BrCl₅CsSbZn (space group No. 1) by DFT-PBEsol -> θ_D^el 127.5 K